First-principles data

hexagonal ZrCl3 (P63/mcm) | DFT (PBEsol) (remark: doubtful) | electronic density of states near the Fermi level (within about 0.2 eV): 0.402 states/eV per atom
Y4SbO4Cl (P2/m) | DFT (PBE) | electronic density of states near the Fermi level (within about 0.2 eV): 0.051 states/eV per atom
monoclinic NiCo3Ge2Si2 (Pm), on the lattice of Pt3NiGe2Si2 | DFT (PBE) | electronic density of states near the Fermi level (within about 0.2 eV): 0.604 states/eV per atom
orthorhombic Mo2ZrHfN4 (Pmm2) | DFT (PBEsol) | electronic density of states near the Fermi level (within about 0.2 eV): 0.310 states/eV per atom
tetragonal PdHf2 (I4/mmm) | DFT (r2SCAN) | electronic density of states near the Fermi level (within about 0.2 eV): 0.579 states/eV per atom | average band velocity magnitude at EF: 5.012 10⁵ m/s
hexagonal RuWP2I2 (P-6m2) | rev-vdW-DF2 | electronic density of states near the Fermi level (within about 0.2 eV): 0.794 states/eV per atom
Heusler SnCo2Ti (Fm-3m) | DFT (PBEsol) (remark: doubtful) | electronic density of states near the Fermi level (within about 0.2 eV): 0.352 states/eV per atom
tetragonal GaCu2Co (P4mm) | DFT (PBEsol) | electronic density of states near the Fermi level (within about 0.2 eV): 0.531 states/eV per atom | average band velocity magnitude at EF: 3.753 10⁵ m/s | spin polarisation of the electronic states near the Fermi level: 9.82 % | largest local spin magnetic moment μ_spin: 0.279 μB
hexagonal MoNbSe4 (P-6m2) | WC | electronic density of states near the Fermi level (within about 0.2 eV): 0.481 states/eV per atom
orthorhombic PtZrSi4 (Amm2), at 3 GPa | DFT (r2SCAN) | electronic density of states near the Fermi level (within about 0.2 eV): 0.423 states/eV per atom
β-Mo2N | revTPSS | electronic density of states near the Fermi level (within about 0.2 eV): 0.670 states/eV per atom
tetragonal AlCuO2 (I-42d), +2.4% biaxial strain in the (001) plane | DFT (PBE) (remark: doubtful) | electronic density of states near the Fermi level (within about 0.2 eV): 0.072 states/eV per atom
HfTiSi2 (P21/m) | DFT-LDA | electronic density of states near the Fermi level (within about 0.2 eV): 0.294 states/eV per atom
NbMoS3Se, sheet, -0.75% uniaxial strain along a shortest lattice vector | rev-vdW-DF2 | electronic density of states near the Fermi level (within about 0.2 eV): 0.486 states/eV per atom
rhombohedral ReTaS2Se2 (R3m) | vdW-DF-cx | electronic density of states near the Fermi level (within about 0.2 eV): 0.662 states/eV per atom
rhombohedral Ga2Pt4MnRe (R-3m) | DFT (r2SCAN) | electronic density of states near the Fermi level (within about 0.2 eV): 0.453 states/eV per atom | spin polarisation of the electronic states near the Fermi level: -0.71 % | largest local spin magnetic moment μ_spin: 3.983 μB